| Compound | Symmetry | System | Theory | Remark | Result |
|---|---|---|---|---|---|
| β-AlNi | - | (110) face, d_slab = 4.1 Å | DFT-PBEsol | - | N(E) within ~0.2 eV of EF 0.740 states/eV per atom |
| NbSe2 | P63/mmc | sheet, 1 layer | DFT (LDA) | doubtful: it includes the strain energy of another functional's geometry | E_form -0.82 eV atom⁻¹ |
| Zn2TeSe | C2 | - | Stillinger-Weber (force field) | - | mean atomic volume 25.6 Å³ per atom |
| 6H-Ta2Ba4O9 | P6_3/m | Ti-for-Ta substitution (TiTa), 1 in every 4 substituted | DFT-r2SCAN | - | total spin moment ms of the cell 1 μB; maximum local spin moment 0.214 μB |